Compound; Space group; System; Method; Remark; Result
Si dangling bond (backed by three Si) with added F near the interface of nitrided SiO2 on Si(001); -; 1.4 Å into the Si from interface 1; HISS; "one site in one model; the site was built around H, so may be tight; a lower structure may be missing; not checked against measurements"; "binding energy (positive if bound) relative to a free F atom (charge 0 before and after) 5.70 eV; binding energy (positive if bound) relative to a free F atom (Fermi level at the VBM of Si) 5.67 eV; binding energy (positive if bound) relative to a free F atom (Fermi level at mid-gap of Si) 5.70 eV; binding energy (positive if bound) relative to a free F atom (Fermi level at the CBM of Si) 5.46 eV"
trigonal Cu2Al3; P-3m1; Cu vacancy; r²SCAN; "this method missed its lab check on diffusion in compounds; a lower path may exist"; "migration barrier (in the basal plane) 1.81 eV; activation energy of diffusion, formation plus migration (in the basal plane, stoichiometric crystal at 300 °C) 2.08 eV; migration barrier (along c) 2.08 eV; activation energy of diffusion, formation plus migration (along c, stoichiometric crystal at 300 °C) 2.36 eV"
rutile TiO2 with 2 Ti replaced by Al and 1 oxygen vacancy in a supercell of 8 formula units; -; lowest arrangement found, (101) film at 0% biaxial strain, space group Cm, the ideal rutile cell's axes, single domain at 0 K and fixed strain; r2SCAN+rVV10 with PBEsol's Born charges and ε∞; "this method missed its lab check; undoped rutile TiO2 comes out much too soft"; "permittivity between fields of ±1 MV/cm (normal to the film) 58.1; polarization induced by 1 MV/cm (normal to the film, in the stiffer sense) 4.95 μC/cm²; energy density stored at 1 MV/cm (normal to the film, in the stiffer sense) 2.42 J/cm³"
the reaction CH3CHC* → CH2CHC* + H* on Ni-terminated δ-Ni2Si(100) (axes b < a < c); -; -; r2SCAN+rVV10//rev-vdW-DF2; not checked against measurements; reaction energy (each species adsorbed separately) 0.20 eV